Computed values

formula & symmetry & system & functional & remark & top optical phonon [cm-1] \\
\hline
Se3 Ta1 Te1 W1 & P3m1 & +3% shear strain between [0001] and [1-100] & r2SCAN+D3(BJ) & without LO-TO splitting & 294 \\
Ir1 Nb1 Ta2 & Fm-3m & - & rVV10 & without LO-TO splitting & 232 \\
HfTi2C & Cmmm & - & DFT (r2SCAN) & without LO-TO splitting & 635 \\
Cl2 Nb1 Se2 & C2/m & - & optB88-vdW & without LO-TO splitting & 334 \\
L12 ZrRh3 & Pm-3m & - & PET-OMAD-S (machine-learned potential) & without LO-TO splitting & 217 \\
K2 S3 Se1 Ta2 & P3m1 & - & PET-OMat-S (machine-learned potential) & without LO-TO splitting & 375 \\
BaMn2Sn2 & I4/mmm & - & hybrid DFT (HSE06) & without LO-TO splitting & 187 \\
Ag2 In2 S1 Te3 & C2 & at 1.5 GPa & DFT-LDA & without LO-TO splitting & 302 \\
As4 Si1 Sn1 Zn2 & I-42m & -0.8% biaxial strain in the (001) plane & hybrid DFT (HSE06) & without LO-TO splitting & 421 \\
Se6 Sn2 Zr1 & P-3m1 & - & rVV10 & without LO-TO splitting & 237 \\
ordered Sn0.125Ge0.125Si0.75 & P-42m & -2.4% biaxial strain in the (001) plane & PET-OMAD-S (machine-learned potential) & without LO-TO splitting & 478 \\
As1 Ca4 Mg2 Sb3 & Cm & - & DFT (r2SCAN) & without LO-TO splitting & 276 \\
Cd2 Ge1 P4 Si1 & I-4 & - & DFT (PBEsol) & without LO-TO splitting & 459 \\
L12 TiCo3 & - & - & DFT-LDA & without LO-TO splitting & 303 \\
Li2 S2 Sc1 Se2 Tl1 & P1 & -2.25% uniaxial strain along [010] & hybrid DFT (HSE06) & without LO-TO splitting & 354 \\
Pt2ZrTiS4Se4 & C2/m & - & r2SCAN+D3(BJ) & without LO-TO splitting & 323 \\
Ga3AlAs4 & Amm2 & - & DFT (r2SCAN) & without LO-TO splitting & 368 \\
Li2RuZnC6N6 & Fm-3m & - & DFT (PBEsol) & without LO-TO splitting & 2200 \\
N4 Ta3 V3 & P4mm & - & PET-OMat-S (machine-learned potential) & without LO-TO splitting & 661 \\
Cu1 Fe3 & I4/mmm & - & DFT (r2SCAN) & without LO-TO splitting & 311 \\
Al3 Ga1 O12 Y4 & P-1 & - & DFT (PBEsol) & without LO-TO splitting & 701 \\
Al1 As1 Se1 Si1 & P3m1 & - & DFT-LDA & without LO-TO splitting & 493 \\
Al3 As1 Sb2 & P3m1 & -0.8% biaxial strain in the (0001) plane & DFT (PBEsol) & without LO-TO splitting & 357 \\
Sr2WCO6 & P-1 & - & hybrid DFT (HSE06) & without LO-TO splitting & 824 \\